{"compound": "Y2Cu5Zn12", "space_group": "No. 166", "method": "DFT (r2SCAN)", "resistivity × MFP, worst axis [×10⁻¹⁶ Ω m²]": 17.1}